Calculated properties

At the G0W0@ωB97X-D3(BJ)//ωB97X-D3(BJ) level, gaseous C2H5I (name: iodoethane) (remark: not checked against measurements) shows a negative of the energy of occupied level 8 relative to vacuum, counted from the highest, degenerate levels grouped of 21.9 eV and a negative of the energy of occupied level 9 relative to vacuum, counted from the highest, degenerate levels grouped of 25.2 eV. According to r2SCAN on HSE06 geometries, a Zr–Zr defect pair (Zr_{Al}–Zr_{Al}) in wurtzite AlN (charge -1, spin 1/2, about Cs symmetry, nucleus: Zr with 5 N at 2.11 to 2.62 Å, part of the defect and with the most spin) has a spin density integrated over the atom's Voronoi cell of 0.348 electrons. According to HISS, Bi on Si's site next to Pt on Si's site in diamond cubic Si [Fd-3m] (net spin 1 μB at charge 0 and 0 μB at charge -1, in a metastable form at charge -1) (remark: the spin is unsure; such values missed their lab check) has a relaxation energy in charge state 0, from the equilibrium geometry of charge state -1 of 0.09 eV, a S (q = 0, from the q = -1 geometry) of 4.2, an effective phonon energy at charge 0, 0/-1 configuration coordinate of 22 meV, a relaxation energy in charge state -1, from the equilibrium geometry of charge state 0 of 0.08 eV, a S (q = -1, from the q = 0 geometry) of 4.0 and an effective phonon energy at charge -1, 0/-1 configuration coordinate of 21 meV. At the PBEsol on HSE06 geometries level, a B–Sc defect pair (B_{Mg}–Sc_{Mg}) in MgO [Fm-3m, No. 225] (charge +1, spin 1/2, about Cs symmetry, nucleus: Sc with 6 O at 2.04 to 2.19 Å, part of the defect, 3.45 Å from the atom with the most spin) (remark: transition-metal guests' couplings missed their lab check) shows an isotropic component of the ⁴⁵Sc hyperfine interaction of 4.97 MHz and an axial ⁴⁵Sc HFC parameter b (A_∥ = A_iso + 2b) of 0.45 MHz. At the r2SCAN meta-GGA level, an O atom (bonded to 4 In; 2.92 Å from the defect) at an O vacancy (charge +2; the missing O was bonded to 1 In, 1 Ga and 1 Zn; nearest metals In at 2.3 Å, Zn at 2.7 Å, Zn at 2.7 Å, Ga at 3.2 Å and Ga at 3.4 Å) in a-In–Ga–Zn–O with cation ratio In:Ga:Zn = 4:2:3 (remark: such values missed their lab check; a learned potential made the glass; includes a lasting rearrangement of the glass) shows an oxygen-17 quadrupolar coupling C_Q of 2.91 MHz and an EFG asymmetry parameter η of 0.74. At the DD-PBE0 on HSE06 geometries level, a La–Lu defect pair (La_{Hf}–Lu_{Hf}) in monoclinic HfO2 [P21/c, No. 14] (charge -1, spin 1/2, about C1 symmetry, nucleus: Hf with 7 O at 2.04 to 2.22 Å, 3.03 Å from the atom with the most spin) (remark: this charge is never the stable one) shows a spin density integrated over the atom's Voronoi cell of -0.005 electrons. At the r2SCAN meta-GGA level, a S–Zn defect pair (S_{As}–Zn_{Ga}) in CuAu-I ordered In0.5Ga0.5As [P-4m2, No. 115] (In and Ga in alternate (001) planes (the real alloy is mostly random), charge 0, atom: As with 1 Ga at 2.46 Å, 1 Zn at 2.46 Å and 2 In at 2.60 Å, 2.5 Å from the defect) shows a net Bader charge on As in the ground state of -0.71 e and a Δq_Bader(As) relative to the pristine bulk of -0.02 e. At the rev-vdW-DF2 level, Lu_Mo defect in a free-standing 2H-MoS2 monolayer (remark: a lower bound, as the guest's own compounds aren't counted; not checked against measurements) shows an E_f(q = 0), Mo-rich, μ_Lu = μ(hcp Lu) of 0.97 eV and an E_f(q = 0), S-rich, μ_Lu = μ(hcp Lu) of -1.70 eV. According to r2SCAN on HSE06 geometries, a Ca–N defect pair (Ca_{Al}–N_{O}) in alpha-Al2O3 [R-3c, No. 167] (charge +1, spin 1/2, about C1 symmetry, nucleus: N with 1 O at 1.42 Å, 2 Al at 1.88 to 1.90 Å and 1 Ca at 2.40 Å, part of the defect and with the most spin) (remark: this charge is never the stable one) has a ¹⁴N quadrupole coupling constant e²qQ/h of -6.72 MHz and a spin density integrated over the atom's Voronoi cell of 0.577 electrons. According to TASK on r2SCAN+rVV10 geometries, a shorted capacitor of polar (Pca21) Hf0.5Zr0.5O2 (001) between Ti-ended TiN(111) electrodes (8 cation planes thick, ordered alloy, rock-salt TiN strained to fit the film, abrupt single-domain model, polarization counted from cubic fluorite, with Hf in place of all the outermost cations at its top interface, at the bottom electrode) (remark: the same calculation in r2SCAN+rVV10 missed its lab check; includes any change in the interface's bonding) has an n-type SBH difference between polarization states (away from minus toward the electrode) of 0.66 eV. At the PBE0-D3(BJ)/SMD//B3LYP-D4 level, the Si–O bond-breaking reaction of SiF3-OZr(OH)3 (a molecular model of zirconium silicate) with HF and H3O⁺ acting together in water (3 further explicit waters, etchant at 1 mol/L, its parts already together, associative path) (remark: this method missed its lab check; includes the metal's uptake of water; the metal may hold too few waters; forms with a further bridge, which can be much lower, were left out) shows a ΔG(separated reactants → adduct IM3) at 25 °C of -46.9 kJ/mol, a G(TS4) − G(separated reactants) for Si–O cleavage with H transfer at 25 °C of -18.9 kJ/mol and a G_rel of the product complex (25 °C, reference: infinitely separated reactants) of -46.2 kJ/mol. According to r2SCAN+rVV10, Mg_5 on β-Mo2N-structured tetragonal W2N(001), bare surface (unreacted with the surface) (remark: this method missed its lab check; a larger cell may hold a lower, longer shape; the program warned about an electronic state; the slab's magnetism may be an artefact; the surface is metastable, as it has a lower form) has a relative energy of the upright or heaped isomer with respect to the flat-lying isomer of 1.40 eV.